Formula; Space group; Case; Functional; Remark; Result
cubic Si; Fd-3m, #227; W_Si at the 60° perfect dislocation, Burgers vector 1/2⟨110⟩, line along ⟨110⟩, glide plane (111), core structure: glide set, with a 5/7 ring and its core atoms paired along the line, one defect per 15.4 Å of line; r2SCAN; -; "d_min(W–X) in bulk, X = any neighboring atom, charge state 0 2.44 Å; q_Löwdin(W), bulk, defect charge 0 0.45 e; Hirshfeld-projected atomic moment of tungsten in the bulk for defect charge 0 1.46 μB; bulk defect relaxation volume (q = 0) 6.2 Å^3"
an extra W atom in amorphous SiO2 of ordinary density, built by bond switching; -; charge 0, mean over cells' lowest sites; r2SCAN; "this method missed its lab check; the glass is a bond-switching model"; minimum interatomic distance to W 1.80 Å